We ran r2SCAN on palmierite-type strontium orthophosphate(0001) and found that its ionization energy is 4.60 eV.

When orthorhombic magnesium cobalt gallium oxide MgCoGaO<sub>4</sub> (#74) is calculated with r2SCAN, the mass density is 5.34 g/cc, the decomposition energy ΔE<sub>d</sub> (compound minus competing phases) is 21 meV per atom and the crystal binding energy relative to isolated atoms is 5.04 eV per atom.

When rhombohedral cerium yttrium aluminum oxide CeYAl<sub>2</sub>O<sub>6</sub> (#155) is calculated with r2SCAN+U (remark: the magnetic order is undecided), the magnetic moment per atom is 0.10 μ_B/atom.

We ran r2SCAN on cubic manganese iron nickel silicide MnFeNiSi (#216) and found that its magnetic moment per atom is 1.25 μ_B/atom.

When orthorhombic manganese titanium nitride MnTiN<sub>2</sub>(0 1 0) (#33) (slab: large) is calculated with the study of adsorption in HSE06 (starting from r2SCAN's structures), the HSE06-calculated hydrogen adsorption energy ΔE_H is -0.77 eV.

When CaMgSbBr (P63mc) is calculated with r2SCAN+rVV10, the magnetic moment per atom is 0.00 μ_B/atom.

When hexagonal titanium aluminum boride Ti<sub>8</sub>AlB<sub>18</sub> (#191) is calculated with r2SCAN, the magnetic moment per atom is 0.00 μ_B/atom.

When monoclinic Cs<sub>3</sub>VO<sub>3</sub>(O<sub>2</sub>) (#8) is calculated with HSE06, the computed E<sub>gap</sub> is 4.42 eV.

We ran r2SCAN on tetragonal yttrium titanium germanide YTiGe(0 0 1) (#129) (remark: on (001), next to Y) and found that its r²SCAN co-adsorption energy of adjacent CH<sub>4</sub> fragments is 0.10 eV.

We ran HSE06, as a correction to r2SCAN+rVV10 on tetragonal MgCd<sub>2</sub>ZnGe<sub>4</sub>N<sub>8</sub>(1 1 0) (#81) (remark: from the mean of two faces 0.4 eV apart) and found that its IP (HSE06) is 6.54 eV and its HSE06 electron affinity is 3.62 eV.

We ran r2SCAN on double perovskite Sr<sub>2</sub>ScSbO<sub>6</sub> (#14) and found that its mean atomic volume is 13.0 Å^3/atom.

When La2PdGa (Pmmn) is calculated with r2SCAN, the shear modulus μ is 20 GPa and the elastic modulus (E) is 54 GPa.